* Ta₂RuN₃ (#189), (10-10) face, t_film = 17.7 Å: DFT (r2SCAN) DOS within ~0.2 eV of EF 0.499 states/eV per atom
* La₂AuGe (#123): DFT (PBEsol) DOS within ~0.2 eV of EF 0.752 states/eV per atom, average Fermi velocity 3.723 10⁵ m/s
* BaAuO2 (P63/mmc), (11-20) surface, 6.3 Å film: hybrid DFT (HSE06) (remark: doubtful: a missing or small moment may come from starting with too little spin, or none) DOS within ~0.2 eV of EF 0.822 states/eV per atom
* ZrTi₄Fe₅ (#123): HSEsol DOS within ~0.2 eV of EF 0.143 states/eV per atom
* PdSnSe₃ (#11), ultrathin sheet, 2-layer: HSE06+D3(BJ) (remark: doubtful: the k-mesh, or the interpolation on it, may be too coarse) DOS within ~0.2 eV of EF 0.275 states/eV per atom
* Hf₂TiTe₆ (#12): rVV10 DOS within ~0.2 eV of EF 0.346 states/eV per atom, G_Hill 12.24 GPa, Young's modulus (Voigt–Reuss–Hill average) 31.99 GPa, Voigt-Reuss-Hill Poisson ratio ν_VRH 0.306
* Sr₃AgIn (#63): r2SCAN+D3(BJ)-ATM DOS within ~0.2 eV of EF 0.808 states/eV per atom
* Nb5Cr4Al (P4/mmm), (110) surface, 8.8 Å film: DFT (r2SCAN) DOS within ~0.2 eV of EF 0.942 states/eV per atom
* YSi2 (P6/mmm), (10-11) surface, 7.8 Å film: DFT (r2SCAN) (remark: doubtful) DOS within ~0.2 eV of EF 0.310 states/eV per atom
* PtPd₄ (#87), (110) face, t_film = 13.0 Å: HSE12s DOS within ~0.2 eV of EF 1.187 states/eV per atom
* HfTiC₂ (#59): hybrid DFT (HSE06) DOS within ~0.2 eV of EF 0.097 states/eV per atom
* MoCu₅ (#123), (110) face, t_film = 9.0 Å: DFT (r2SCAN) (remark: doubtful) DOS within ~0.2 eV of EF 0.459 states/eV per atom
* TaSi₂C₃ (#36), (010) face, t_film = 8.5 Å: HSE12s DOS within ~0.2 eV of EF 0.357 states/eV per atom
* MgScAu₂Si₂ (#187), (11-20) face, t_film = 4.2 Å: hybrid DFT (HSE06) DOS within ~0.2 eV of EF 0.524 states/eV per atom
* Sc5SeS5 (P-1), (010) surface, 16.4 Å film: DFT (PBEsol) DOS within ~0.2 eV of EF 0.401 states/eV per atom
* TaReSi (P-62m), (10-10) surface, 5.9 Å film: DFT (r2SCAN) DOS within ~0.2 eV of EF 0.753 states/eV per atom
* vanadium monoboride (#62), (001) face, t_film = 8.5 Å: DFT (LDA) DOS within ~0.2 eV of EF 0.667 states/eV per atom
* Mg₂Y₃In (#123), (110) face, t_film = 5.3 Å: DFT (r2SCAN) DOS within ~0.2 eV of EF 1.406 states/eV per atom
* Y₅PtAu₄ (#123), (101) face, t_film = 6.9 Å: HSE12s DOS within ~0.2 eV of EF 0.532 states/eV per atom
* Hf₂B₃ (#63), (100) face, t_film = 6.9 Å: HSEsol DOS within ~0.2 eV of EF 0.405 states/eV per atom
* IrRhAl₂ (#225), (110) face, t_film = 4.2 Å: DFT (r2SCAN) DOS within ~0.2 eV of EF 0.615 states/eV per atom
* NdIr2Ge2 (P4/nmm), (100) surface, 4.2 Å film: DFT (PBEsol) DOS within ~0.2 eV of EF 1.233 states/eV per atom, spin polarization around the Fermi energy 60.67 %, maximum local spin moment 3.065 μB
* TiRh₄Al₅ (#123), (110) face, t_film = 6.3 Å: DFT (PBEsol) DOS within ~0.2 eV of EF 0.612 states/eV per atom
* HfNb2CN2 (I4mm): DFT (PBEsol) DOS within ~0.2 eV of EF 0.308 states/eV per atom
* Pd3Ni2 (C2/c): DFT (PBEsol) DOS within ~0.2 eV of EF 1.567 states/eV per atom, spin polarization around the Fermi energy -77.50 %, G_Hill 69.75 GPa, Young's modulus (Voigt–Reuss–Hill average) 188.2 GPa, maximum local spin moment 0.862 μB, Voigt-Reuss-Hill Poisson ratio ν_VRH 0.349
* VMnFeCo (#216), (110) face, t_film = 8.0 Å: DFT (PBEsol) (remark: doubtful) DOS within ~0.2 eV of EF 0.878 states/eV per atom, spin polarization around the Fermi energy -17.42 %, maximum local spin moment 2.726 μB
* ScNbC₂ (#194): DFT (r2SCAN) DOS within ~0.2 eV of EF 0.171 states/eV per atom
* Ba₂ZnAl₂ (#71), (010) face, t_film = 10.3 Å: DFT (PBEsol) DOS within ~0.2 eV of EF 0.995 states/eV per atom
* Y₂PtGa₂ (#12): DFT (LDA) DOS within ~0.2 eV of EF 0.664 states/eV per atom
* V₃Mo (#225), (110) face, t_film = 6.4 Å: r2SCAN+SOC DOS within ~0.2 eV of EF 1.321 states/eV per atom
* Cu₂Sn₃ (#194), (0001) face, t_film = 12.6 Å: r2SCAN+rVV10 DOS within ~0.2 eV of EF 0.473 states/eV per atom
* Sr3Al2Ge2 (Immm), (010) surface, 12.0 Å film: HISS DOS within ~0.2 eV of EF 0.319 states/eV per atom